First-principles data

Compound, Space group, System, Theory, Result
CuNpCsS3, "Cmcm, #63", -, PBEsol+SOC, DOS near E_F (about ±0.4 eV) 0.855 states/eV per atom; largest local spin magnetic moment μ_spin 2.781 Bohr magnetons; maximum absolute site-resolved orbital moment m_orb 2.962 Bohr magnetons
Hf3STe5, "P3m1, #156", "substitutional Sb on the Te site (site 5 of 5), on 1 of 20 sublattice sites", optB88-vdW, DOS near E_F (about ±0.4 eV) 0.232 states/eV per atom
Pt3Si, "Pnma, #62", -, r2SCAN+rVV10+SOC, DOS near E_F (about ±0.4 eV) 0.302 states/eV per atom
Ba2Ga3Si, P-6m2, "neutral Ga vacancy (site 1 of 3), 24-atom cell", DFT (PBEsol), DOS near E_F (about ±0.4 eV) 0.581 states/eV per atom